Computed values

Formula & System & Theory & Remark & Result \\
\hline
(101)-oriented α-cristobalite SiO$_{2}$ with 2.4 O–TMS and 2.4 OH surface groups per 100 Å² & band of the rock of CH3 bonded to Si (mixed with the antisymmetric Si-C stretch of CH3 bonded to Si; motion of the slab's own bonds; the 3rd highest in wavenumber of 3 such; 9 modes per cell), in-plane cell area of 1.6 nm² & PBEsol & such values missed their lab check in r2SCAN+rVV10; one of several forms of this termination; less sure, as it couples to atoms that were held & harmonic wavenumber (intensity-weighted mean) 659 cm-1 \\
β-Si3N4(0001) with 6.0 NH2 and 6.0 NH per nm² & band of the symmetric N-H stretch of NH2 bonded to Hf (the higher in wavenumber of 2 such; one mode per cell) at the reacting site after the step N-HfCl2(NH2)* + NH3 → N-HfCl(NH2)2* + HCl (earlier: HfCl4 binds at N-H and loses Cl as HCl, then NH3 replaces the grafted group's Cl with NH2, releasing HCl), 1.5 nm² cell & PBEsol & such values missed their lab check in r2SCAN+rVV10; the product may have lower forms & harmonic wavenumber 3403 cm-1 \\